DFT results

Calculations on K2Ca2PAs (space group P4mm) with SCAN0 yield a calculated largest eigenvalue gap in the neighborhood of the Fermi level of 3.137 eV and a calculated energy of the lowest unoccupied state relative to the highest occupied state of 3.137 eV. With DD-PBE0, we obtain for Ta2O5 (space group Pmmn, #59) a calculated largest eigenvalue gap in the neighborhood of the Fermi level of 4.183 eV and a calculated energy of the lowest unoccupied state relative to the highest occupied state of 4.183 eV. Experiment gives Ta2O5 (phase not stated) a band gap of 4.0 eV (approximate). With r2SCAN meta-GGA, we obtain for alpha-Ga4GeO8 a calculated largest eigenvalue gap in the neighborhood of the Fermi level of 3.062 eV and a calculated energy of the lowest unoccupied state relative to the highest occupied state of 3.062 eV. With HSE06 hybrid DFT, we obtain for a Sr dopant on a K site in KHS (space group R3m, #160) (1/12 substitution) a calculated largest eigenvalue gap in the neighborhood of the Fermi level of 4.132 eV and a calculated energy of the lowest unoccupied state relative to the highest occupied state of 0.000 eV. Calculations on an Ir dopant on a Ga site in alpha-Ga2O3 (space group R-3c, #167) (1/16 substitution) with GW (G₀W₀@r2SCAN) (remark: doubtful) yield a calculated largest eigenvalue gap in the neighborhood of the Fermi level of 2.863 eV. In experiments on undoped Ga2O3 (α, corundum, R-3c), the band gap is 5.1 eV. Calculations on NaBeSb (space group P6_3/mmc, #194) with HSE06 hybrid DFT yield a calculated largest eigenvalue gap in the neighborhood of the Fermi level of 1.494 eV and a calculated energy of the lowest unoccupied state relative to the highest occupied state of 1.494 eV. With HSE06 hybrid DFT, we obtain for a neutral vacancy on the H sublattice in NaMgIrH6 (space group F-43m, #216) (calculated in a cell of 36 atoms) a calculated largest eigenvalue gap in the neighborhood of the Fermi level of 1.430 eV, a calculated energy of the lowest unoccupied state relative to the highest occupied state of 1.079 eV, a cell spin magnetic moment of 1 μ_B and a maximum site-projected spin moment of 0.357 μ_B. Calculations on a Ba dopant on a Ca site in cubic CaSiO3 perovskite (space group Pm-3m, #221) (1/8 substitution) with HSE06 hybrid DFT yield a calculated largest eigenvalue gap in the neighborhood of the Fermi level of 5.467 eV and a calculated energy of the lowest unoccupied state relative to the highest occupied state of 5.467 eV. With HSE06 hybrid DFT, we obtain for Y substituting for In in In2S3 (space group R-3c) (25% Y) a calculated largest eigenvalue gap in the neighborhood of the Fermi level of 2.115 eV and a calculated energy of the lowest unoccupied state relative to the highest occupied state of 2.115 eV. Experiment gives undoped In2S3 (I41/amd) a band gap of 1.96 eV. Calculations on a Ni dopant on a Mn site in Rb2MnF5 (space group P4/mmm, #123) (1/4 substitution) with PBEsol+U (remark: doubtful: the moment doesn't fit the electron count, so bands are partly filled on this k-mesh) yield a calculated largest eigenvalue gap in the neighborhood of the Fermi level of 0.976 eV and a calculated energy of the lowest unoccupied state relative to the highest occupied state of 0.000 eV. With HSE06 hybrid DFT, we obtain for a neutral vacancy on the P sublattice in KInP (space group C2/m, #12) (calculated in a cell of 36 atoms) a calculated largest eigenvalue gap in the neighborhood of the Fermi level of 0.599 eV and a calculated energy of the lowest unoccupied state relative to the highest occupied state of 0.000 eV. With GW (G₀W₀@r2SCAN), we obtain for Re substituting for Ga in zinc-blende GaAs (space group F-43m) (1 in 16) a calculated largest eigenvalue gap in the neighborhood of the Fermi level of 0.878 eV and a calculated energy of the lowest unoccupied state relative to the highest occupied state of 0.878 eV. Measurements on undoped GaAs (F-43m) find a band gap of 1.4 eV (300 K). Calculations on P (space group Amm2) with rVV10 yield a calculated largest eigenvalue gap in the neighborhood of the Fermi level of 0.667 eV and a calculated energy of the lowest unoccupied state relative to the highest occupied state of 0.667 eV. Experimentally, P (black phosphorus, Cmce) has a band gap of 0.3 eV (bulk). Calculations on H6AlO4I (space group C2/c, #15) with DD-PBE0 yield a calculated largest eigenvalue gap in the neighborhood of the Fermi level of 7.138 eV and a calculated energy of the lowest unoccupied state relative to the highest occupied state of 7.138 eV. Calculations on Te substituting for S in CdI2-type SiS2 (space group P-3m1) (1 in 48) with r2SCAN+D3(BJ) yield a calculated largest eigenvalue gap in the neighborhood of the Fermi level of 1.314 eV and a calculated energy of the lowest unoccupied state relative to the highest occupied state of 1.314 eV. Calculations on Se substituting for Te (site 6 of 7) in W2Mo2STe7 (space group P1) (1 in 14) with rVV10 (remark: doubtful: it relaxed to a cell whose proportions differ from the given one's by over 8%) yield a calculated largest eigenvalue gap in the neighborhood of the Fermi level of 0.575 eV and a calculated energy of the lowest unoccupied state relative to the highest occupied state of 0.575 eV.